Compound & Space group & Case & Functional & Remark & Result \\
\hline
Zr$_{5}$S$_{8}$ & R$\bar{3}$m & neutral S vacancy (3-fold site), 26-atom host supercell & GFN1-xTB (tight binding) & - & DOS within ~0.4 eV of E$_{F}$ 2.195 states/eV per atom \\
RbLiCdS$_{2}$ & I$\bar{4}$m2 & neutral Li antisite on the Cd site, 25-atom host supercell & HSE06 & doubtful: the moment doesn't fit the electron count, so bands are partly filled on this k-mesh & calculated widest band gap in the vicinity of the Fermi level 3.193 eV; calculated energy gap between occupied and unoccupied states 0.000 eV; net spin magnetization integrated over the cell 0.748 μ_B; largest local spin magnetic moment μ$_{spin}$ 0.057 μ_B \\
InCuBi & F$\bar{4}$3m & - & PET-OMat-S (machine-learned potential) & - & mean atomic volume 25 Å³/atom \\
Hf$_{2}$NiZnN & P4/nmm & - & r2SCAN+rVV10 & - & DOS within ~0.2 eV of E$_{F}$ 0.400 states/eV per atom \\